| Crystal | Symmetry | Functional | ε″ (interband, 0.5 eV) | ε″ (interband, 0.75 eV) | ε″ (interband, 1 eV) | ε″ (interband, 1.25 eV) | ε″ (interband, 1.5 eV) | ε″ (interband, 2 eV) |
|---|---|---|---|---|---|---|---|---|
| tetragonal Sr$_2$AuAl$_7$ | P4mm | r2SCAN | 45 | 40 | 27 | 23 | 26 | 28 |